{"compound": "free-standing 2H-WSe2 monolayer with H at the Se site", "method": "HSE06", "remark": "such values missed their lab check", "transition level above valence band (+1/0) [eV]": 0.53, "transition level below conduction band (+1/0) [eV]": 1.55, "transition level relative to the vacuum level (+1/0) [eV]": -4.95, "transition level above valence band (0/-1) [eV]": 1.58, "transition level below conduction band (0/-1) [eV]": 0.50, "transition level relative to the vacuum level (0/-1) [eV]": -3.90}
{"compound": "bixbyite In2O3", "space_group": "Ia-3, #206", "system": "sulfur dopant on an oxygen site, net spin 0 μB at charge +4 and 1 μB at charge +3, in a metastable form at charge +4", "method": "DD-r2SCAN", "remark": "the same atoms are lower as another defect; one charge is never the lowest (negative U)", "transition level above valence band (+4/+3) [eV]": 0.93, "transition level below conduction band (+4/+3) [eV]": 2.59}